We ran r²SCAN on K<sub>3</sub>BN<sub>2</sub> in P2<sub>1</sub>/c and found that its calculated density is 2.23 g/cm3, its E<sub>compound</sub> − E<sub>competing</sub> phases is -54 meV per atom and its cohesive energy (E<sub>coh</sub>) is 3.62 eV per atom. We ran r²SCAN on IrTaO4 in I41md and found that its B<sub>0</sub> is 265 GPa. When TiO(SO<sub>4</sub>) in P2<sub>1</sub>2<sub>1</sub>2<sub>1</sub> is calculated with r²SCAN, the STH binding energy is 0.753 eV and the STH level depth is 1.88 eV. When CuVO3 in C2/c is calculated with HSE, the theoretical lowest direct bandgap is 1.63 eV. We ran the study of a defect in HSE06 (with r2SCAN+rVV10's lattice and size correction) on Ga<sub>Mg</sub> in Mg<sub>3</sub>TeSe<sub>2</sub> in Cc and found that its donor ionisation energy E<sub>C</sub> − E<sub>D</sub> calculated with HSE06 is 0.65 eV, its defect acceptor ionization energy E<sub>A</sub> − E<sub>V</sub> calculated with HSE06 is 2.62 eV and its HSE06 energy separation between the deepest defect level and the nearest band edge is 0.65 eV. When iron gallium germanide (FeGaGe) in Fddd is calculated with r²SCAN, the atomic volume is 14.6 Å3/atom. When TbNi2Sb2 in P4/nmm is calculated with r²SCAN, the calculated density is 9.00 g/cm3, the E<sub>compound</sub> − E<sub>competing</sub> phases is 92 meV per atom and the density of states at the Fermi energy is 0.39 per eV per atom. We ran r2SCAN+rVV10 on intermetallic Ca<sub>3</sub>TlBi<sub>2</sub> in P4/mmm and found that its net magnetization is 0.00 μB/atom. When scandium indium telluride (ScInTe<sub>3</sub>) in P3m1 is calculated with r2SCAN+rVV10, the G-modulus is 15 GPa and the Young's modulus E is 38 GPa. When intermetallic Ba<sub>2</sub>Rh<sub>2</sub>In in C2/c is calculated with r2SCAN+rVV10, the calculated density is 7.50 g/cm3, the E<sub>compound</sub> − E<sub>competing</sub> phases is -23 meV per atom, the cohesive energy (E<sub>coh</sub>) is 4.16 eV per atom and the density of states at the Fermi energy is 0.50 per eV per atom. When the (110) surface plane of zinc beryllium selenide (ZnBeSe<sub>2</sub>) in I-42d is calculated with r²SCAN, the ΔE_NH<sub>3</sub>* (r2SCAN) is -1.49 eV. When the Li<sub>2</sub>CaGeSe<sub>4</sub> (100) surface in I-42m is calculated with r2SCAN+rVV10, the specific surface energy is 0.45 J/m².